Simulation summary

e + SF₅Cl → F + SF₄Cl+ + 2e (dissociative ionization, gas phase) was studied in PBE0-D3(BJ)//ωB97X-D3(BJ) (remark: not checked against measurements), where its minimum energy thermochemically required for the reaction at 0 K equals 13.14 eV.

the reaction V(O)H(g) + e⁻ → VH⁻(g) + O(g) was studied in PBE0-D3(BJ)//ωB97X-D3(BJ) (remark: not checked against measurements), where its minimum energy thermochemically required for the reaction at 0 K equals 5.61 eV.

the loss of Cl⁻ from GeCl₄ on gas-phase electron attachment to leave neutral GeCl₃ was studied in CCSD(T)//ωB97X-D3(BJ) (remark: not checked against measurements), where its minimum energy thermochemically required for the reaction at 0 K equals 0.31 eV.

Within PBE0-D3(BJ)//ωB97X-D3(BJ), the gas-phase ion-pair formation e⁻ + MoEtCl → MoCl⁻ + C2H5⁺ + e⁻ (remark: not checked against measurements; a ground state's spin is unsure) is found to have a minimum energy thermochemically required for the reaction at 0 K of 9.48 eV.

electron-impact cracking of CH₃CF=CH₂ gas to CH₃CFCH⁺ + H + 2e⁻ (parent molecule: 2-fluoropropene) was studied in ωB97M-V//ωB97X-D3(BJ), where its minimum energy thermochemically required for the reaction at 0 K equals 13.80 eV.

Within B2GP-PLYP-D3(BJ)//ωB97X-D3(BJ), the gas-phase dissociative ionization e⁻ + PCl2(NHMe) → PCl2 + NHMe⁺ (rearranged) + 2 e⁻ (remark: not checked against measurements) is found to have a minimum energy thermochemically required for the reaction at 0 K of 9.23 eV.

the gas-phase dissociative electron attachment e⁻ + ZrOCl → ZrO⁻ + Cl was studied in PBE0-D3(BJ)//ωB97X-D3(BJ) (remark: not checked against measurements), where its minimum energy thermochemically required for the reaction at 0 K equals 3.75 eV.

Within ωB97M-V//ωB97X-D3(BJ), the loss of F⁻ from FeF(CO)₃ on gas-phase electron attachment to leave neutral Fe(CO)₃ (remark: not checked against measurements; a ground state's spin is unsure) is found to have a minimum energy thermochemically required for the reaction at 0 K of 1.34 eV.

Within ωB97M-V//ωB97X-D3(BJ), the electron-induced dipolar dissociation of gaseous FeH₂ into H⁻ and FeH⁺ (remark: not checked against measurements) is found to have a minimum energy thermochemically required for the reaction at 0 K of 9.58 eV.

e + C₂N₂ → N + NCC+ + 2e (dissociative ionization, gas phase) (parent molecule: cyanogen) was studied in r2SCAN-D4//ωB97X-D3(BJ), where its minimum energy thermochemically required for the reaction at 0 K equals 19.60 eV.

Within CCSD(T)//ωB97X-D3(BJ), the gas-phase dissociative ionization e⁻ + SiH(NCO) → Si(NCO)⁺ + H + 2 e⁻ (remark: not checked against measurements) is found to have a minimum energy thermochemically required for the reaction at 0 K of 10.02 eV.

the gas-phase dissociative electron attachment e⁻ + MoO2(OEt) → MoO(OEt) + O⁻ was studied in PBE0-D3(BJ)//ωB97X-D3(BJ) (remark: not checked against measurements), where its minimum energy thermochemically required for the reaction at 0 K equals 4.78 eV.

the gas-phase dissociative ionization e⁻ + RuMe(CO)2 → RuMe(CO)⁺ + CO + 2 e⁻ was studied in CCSD(T)//ωB97X-D3(BJ) (remark: not checked against measurements), where its minimum energy thermochemically required for the reaction at 0 K equals 9.15 eV.

the gas-phase dissociative ionization e⁻ + GeMe2(OH)2 → GeMe(OH)2 + CH3⁺ + 2 e⁻ was studied in ωB97M-V//ωB97X-D3(BJ) (remark: not checked against measurements), where its minimum energy thermochemically required for the reaction at 0 K equals 13.15 eV.

Within PBE0-D3(BJ)//ωB97X-D3(BJ), gas-phase W(OH)₃⁺ production via e⁻ + W(OH)₄ → W(OH)₃⁺ + OH + 2e⁻ (remark: not checked against measurements) is found to have a minimum energy thermochemically required for the reaction at 0 K of 10.68 eV.

the gas-phase dissociative ionization e⁻ + NHMe → NMe⁺ (rearranged) + H + 2 e⁻ (parent molecule: methylaminyl radical) was studied in r2SCAN-D4//ωB97X-D3(BJ) (remark: not checked against measurements), where its minimum energy thermochemically required for the reaction at 0 K equals 11.14 eV.

Within ωB97M-V//ωB97X-D3(BJ), the gas-phase dissociative electron attachment e⁻ + TiPhCl3 → TiPhCl2 + Cl⁻ (remark: not checked against measurements) is found to have a minimum energy thermochemically required for the reaction at 0 K of 0.39 eV.

the gas-phase dissociative electron attachment e⁻ + AsO2(OH) → AsO(OH) + O⁻ was studied in CCSD(T)//ωB97X-D3(BJ) (remark: not checked against measurements), where its minimum energy thermochemically required for the reaction at 0 K equals 1.57 eV.

the gas-phase ion-pair formation e⁻ + BMeEt → BMe⁺ + C2H5⁻ + e⁻ was studied in CCSD(T)//ωB97X-D3(BJ) (remark: not checked against measurements), where its minimum energy thermochemically required for the reaction at 0 K equals 12.01 eV.

the gas-phase dissociative ionization e⁻ + MnCpF → MnF + Cp⁺ + 2 e⁻ was studied in ωB97M-V//ωB97X-D3(BJ) (remark: not checked against measurements), where its minimum energy thermochemically required for the reaction at 0 K equals 11.67 eV.

the gas-phase dipolar dissociation e⁻ + Mo(CO)₃(PH₃) → Mo(CO)₂(PH₃)⁻ + CO⁺ + e⁻ was studied in ωB97M-V//ωB97X-D3(BJ) (remark: not checked against measurements), where its minimum energy thermochemically required for the reaction at 0 K equals 15.22 eV.

Within PBE0-D3(BJ)//ωB97X-D3(BJ), e + SbF₂ → F + SbF+ + 2e (dissociative ionization, gas phase) (remark: not checked against measurements) is found to have a minimum energy thermochemically required for the reaction at 0 K of 13.07 eV.

Within ωB97M-V//ωB97X-D3(BJ), the gas-phase dissociative ionization e⁻ + AlBr3(C2H4) → AlBr3⁺ + C2H4 + 2 e⁻ (remark: not checked against measurements) is found to have a minimum energy thermochemically required for the reaction at 0 K of 10.97 eV.

the loss of Cl⁻ from Te(CF₃)Cl on gas-phase electron attachment to leave neutral Te(CF₃) was studied in CCSD(T)//ωB97X-D3(BJ) (remark: not checked against measurements), where its minimum energy thermochemically required for the reaction at 0 K equals -1.00 eV.

Within r2SCAN-D4//ωB97X-D3(BJ), the gas-phase dissociative electron attachment e⁻ + Mo(iPrCp)H2 → MoH2 + iPrCp⁻ (remark: not checked against measurements) is found to have a minimum energy thermochemically required for the reaction at 0 K of 1.59 eV.

Within r2SCAN-D4//ωB97X-D3(BJ), the gas-phase ion-pair formation e⁻ + SnCl(OMe) → SnCl⁺ + OCH3⁻ + e⁻ (remark: not checked against measurements) is found to have a minimum energy thermochemically required for the reaction at 0 K of 9.16 eV.

Within r2SCAN-D4//ωB97X-D3(BJ), the gas-phase dissociative ionization e⁻ + BF(NH3) → BF⁺ + NH3 + 2 e⁻ (remark: not checked against measurements) is found to have a minimum energy thermochemically required for the reaction at 0 K of 10.77 eV.

the electron-induced dipolar dissociation of gaseous GeHF₂ into H⁻ and GeF₂⁺ was studied in B2GP-PLYP-D3(BJ)//ωB97X-D3(BJ) (remark: not checked against measurements), where its minimum energy thermochemically required for the reaction at 0 K equals 11.96 eV.

the gas-phase ion-pair formation e⁻ + GaF3(OMe2) → GaF3⁻ + Me2O⁺ + e⁻ was studied in PBE0-D3(BJ)//ωB97X-D3(BJ) (remark: not checked against measurements), where its minimum energy thermochemically required for the reaction at 0 K equals 8.94 eV.

Within PBE0-D3(BJ)//ωB97X-D3(BJ), the gas-phase ion-pair formation e⁻ + RuCl2(CO) → RuCl2⁻ + CO⁺ + e⁻ (remark: not checked against measurements) is found to have a minimum energy thermochemically required for the reaction at 0 K of 12.95 eV.

Within B2GP-PLYP-D3(BJ)//ωB97X-D3(BJ), the gas-phase ion-pair formation e⁻ + ZnCl(iPr-amd) → Zn(iPr-amd)⁺ + Cl⁻ + e⁻ (iPr-amd: N,N'-diisopropylacetamidinato) (remark: not checked against measurements) is found to have a minimum energy thermochemically required for the reaction at 0 K of 7.47 eV.

Within CCSD(T)//ωB97X-D3(BJ), e + WCl₄ → Cl + WCl₃+ + 2e (dissociative ionization, gas phase) (remark: not checked against measurements; a ground state's spin is unsure) is found to have a minimum energy thermochemically required for the reaction at 0 K of 11.99 eV.